Simulation summary

a cubic Tl2TeCl6(111) slab [No. 225] was studied in r2SCAN+rVV10, where its VBM depth below vacuum (semi-local functional) equals 6.62 eV and its E_vac − E_CBM (semilocal DFT) equals 4.04 eV.
monoclinic NiPd3Cu2In2 [No. 12] was studied in r2SCAN, where its atomic volume equals 14.7 A^3/atom.